Calculated properties

Task: estimate the AM05 result for RbCuC2 (space group P4/mmm, No. 123).
Answer: formation energy 0.36 eV/atom

Q: What does OFR2 give for ordered AlSb0.5As0.5 (space group P-6m2, No. 187) (1/1 SL)?
A: The volume is 20.5 Å³/atom.

Q: What does HSE06 give for magnesium titanate (space group Cmcm, No. 63)?
A: The density is 4.162 g/cm³, the mean distance to the nearest neighbour is 1.967 Å, the lattice constant a is 2.859 Å, the lattice constant b is 9.360 Å, the lattice constant c is 7.166 Å and the mean distance from Ti to its 6 nearest neighbours is 1.955 Å.
As measured, MgTiO3 (geikielite, ilmenite type, R-3) has a density of 3.896 g/cm³ (299 K, X-ray diffraction).

Q: What does HSE06 give for discandium carbide (space group P-3m1, No. 164)?
A: The density of states within about 0.4 eV of the Fermi level is 0.539 states/eV per atom.

Task: estimate the PET-OMAD-S (machine-learned potential) result for Ta5Cu (space group P4/mmm, No. 123).
Answer: formation energy 0.06 eV/atom

Task: estimate the r²SCAN result for Mn2Fe4SnSi (space group P4/nmm, No. 129) (2/2 SL).
Answer: density of states within about 0.4 eV of the Fermi level 0.903 states/eV per atom and largest spin moment on one atom 2.852 μB

Task: estimate the HSE06 result for TiNbC (space group P-3m1, No. 164) (4/4 SL).
Answer: computed band gap 0.00 eV

Task: estimate the HSE06 result for YPtNiIn (space group P63mc) (remark: doubtful: it includes the strain energy of another functional's geometry).
Answer: formation energy -0.82 eV/atom

Task: estimate the r²SCAN result for Sr2CdSi (space group Amm2, No. 38).
Answer: density of states within about 0.4 eV of the Fermi level 0.655 states/eV per atom

Task: estimate the MEAM (force field) result for Mn3Ni (space group P-6m2).
Answer: volume 12.1 Å³/atom

Q: What does SG4 give for Ti2GaC (space group R3m, No. 160)?
A: The density of states within about 0.4 eV of the Fermi level is 0.419 states/eV per atom.

Q: What does SOGGA give for La2Pd2Cu (space group Cmmm, No. 65) (remark: doubtful: it includes the strain energy of another functional's geometry)?
A: The formation energy is -0.48 eV/atom.

Task: estimate the r²SCAN result for Mg4NiPdAl2 (space group P-3m1, No. 164) (2/2 SL).
Answer: volume 17.3 Å³/atom

Task: estimate the PBEsol result for CaNiPdGeSi (space group P4/nmm, No. 129) (1/1 SL).
Answer: elastic constant C33 168.9 GPa, elastic constant C44 62.92 GPa, Poisson's ratio (Hill average) 0.326, longitudinal speed of sound in a polycrystal 5.273 km/s, transverse speed of sound in a polycrystal 2.681 km/s and elastic Debye temperature 352.9 K

Q: What does PBEsol+DMFT give for CuPtCo2O4 (space group P2/m, No. 10) (1/1 SL)?
A: The largest lasting moment of a d shell in the paramagnet is 0.221 μB, the largest instantaneous moment of a d shell is 1.109 μB and the mass enhancement of the quasiparticles is 1.172.

Q: What does MACE-MPA-0 (machine-learned potential) give for Zr4Ni (space group I4/m, No. 87)?
A: The elastic constant C44 is 30.79 GPa, the highest zone-centre vibration of the computed cell is 153.3 cm⁻¹, the Poisson's ratio (Hill average) is 0.359, the longitudinal speed of sound in a polycrystal is 4.649 km/s, the transverse speed of sound in a polycrystal is 2.178 km/s and the elastic Debye temperature is 266.6 K.

Task: estimate the MS-B86bl result for TaTi (space group P4/mmm, No. 123) (3/3 SL).
Answer: volume 17.5 Å³/atom

Task: estimate the HSE06 result for ordered Zr2Si0.5Ge0.5 (space group P4/mbm, No. 127) (2/2 SL).
Answer: formation energy -0.86 eV/atom

Task: estimate the LDA result for Pd4AgAuSn2 (space group P4/nmm, No. 129) (2/2 SL).
Answer: density of states within about 0.4 eV of the Fermi level 0.419 states/eV per atom

Task: estimate the GFN1-xTB (tight binding) result for B4SbAsP2 (space group Pm, No. 6) (1/1 SL).
Answer: mean electron effective mass 0.49 m_e

Q: What does SOGGA give for ZrRhPdAg (space group Pmmm, No. 47)?
A: The density of states within about 0.4 eV of the Fermi level is 0.311 states/eV per atom.

Q: What does PBEsol give for WBC (space group P2/c, No. 13) (2/2 SL)?
A: The volume is 8.9 Å³/atom.

Q: What does PBEsol+DMFT give for ScHfRuCo (space group P4mm)?
A: The largest lasting moment of a d shell in the paramagnet is 0.234 μB, the largest instantaneous moment of a d shell is 1.452 μB and the mass enhancement of the quasiparticles is 1.391.

Task: estimate the PBEsol result for Ta2RhAuCo2Cd2 (space group P-4m2, No. 115) (1/1 SL).
Answer: formation energy -0.02 eV/atom